Simulation summary

At the HSE06 level, T′-phase La2CuO4 (-1.5% biaxial strain parallel to (100)) shows a calculated energy band gap of 0.00 eV. At the HISS level, BaMgAg2Au in Imm2 shows a calculated energy band gap of 0.00 eV. At the r2SCAN level, Hf3TaP in Pm-3m shows a cell volume per atom of 21.6 Å³/atom. According to PET-OMat-S+D3(BJ) (machine-learned potential), Na2PdS2 in Immm has a lowest zone-center optical phonon frequency (negative if imaginary) of 99.90 cm-1. At the rSCAN level, Nb3W5 in C2 shows an average DOS within approximately ±0.2 eV of the Fermi level of 0.462 states/eV per atom. According to LDA+SOC, Ru2Rh4In5Ga in I4mm has an average DOS within approximately ±0.4 eV of the Fermi level of 0.440 states/eV per atom. According to HSE06, ZnGa2SiN4 in I-42m (on the lattice of ZnIn2SiN4) has a calculated energy band gap of 2.58 eV. At the TASK level, CsCdAs in P4/nmm shows a directionally averaged hole effective mass (harmonic mean) of 0.537 m_0. According to MS0, La7In in Fm-3m has a formation enthalpy of -0.15 eV atom⁻¹. At the PET-OMAD-S (machine-learned potential) level, Ag2CdPbSe2Te2 in Fmm2 shows a bulk modulus K of 43 GPa. At the LDA (VWN) level, Ag2SrSnCl6 in R3 shows an average electron effective mass of 1.05 m_0. At the LDA level, YCoC2 in Amm2 shows a cell volume per atom of 11.4 Å³/atom. At the PBEsol level, MgSnAs2 in Pna2_1 (remark: doubtful) shows a mean clamped-ion dielectric constant of 11.39 and a direction-averaged n(0) of 3.375. According to TM, FeGe2 in I4/mcm (-0.8% uniaxial strain along [001]) has an average DOS within approximately ±0.2 eV of the Fermi level of 0.401 states/eV per atom, a spin polarization P close to the Fermi level of -2.35 % and a largest atomic spin magnetic moment of 1.460 Bohr magnetons. Measurements on unstrained FeGe2 (I4/mcm) find an ordered moment of 1 μB (for Fe, 4.2 K, approximate). According to r2SCAN, MgCuNi2C in P4/mmm has a bulk modulus K of 173 GPa. According to HSE06+D3(BJ), Ga4TeSeS2 in Cm (+1% biaxial strain parallel to (100)) has a calculated energy band gap of 1.46 eV. At the r2SCAN level, B2NP in P-4m2 ((110) in-plane biaxial strain of +2.4%, no out-of-plane cell relaxation) shows a strain-induced change in total energy of 17.56 meV atom⁻¹ and a half-trace of the in-plane stress tensor (compression negative) of 13.36 GPa. At the PBEsol level, Zn4CuSi in P4/mmm (remark: without LO-TO splitting) shows a highest phonon wavenumber at q = 0 (without LO–TO splitting) of 281 cm-1. At the PET-OMat-S (machine-learned potential) level, Pt10PdAu in C2/m shows a transverse elastic wave velocity in the polycrystal of 1.444 km s⁻¹ and a θ_D^el of 194.6 K. According to LDA, BaAg2SiSe4 in I-42m (+0.5% biaxial strain parallel to (001)) has a cell volume per atom of 24.5 Å³/atom. At the MACE-MPA-0 (machine-learned potential) level, WPtCu in P4/nmm (-2% biaxial strain parallel to (110)) shows a cell volume per atom of 14.4 Å³/atom. According to r2SCAN+rVV10, SnSi3O8 in Pmmm has a formation enthalpy of -2.53 eV atom⁻¹. At the PBEsol level, MnSn4 in Im-3m shows a formation enthalpy of 0.07 eV atom⁻¹. At the r2SCAN+D3(BJ) level, NaO2Cl in C2/c shows a low-frequency dielectric constant of 4.4.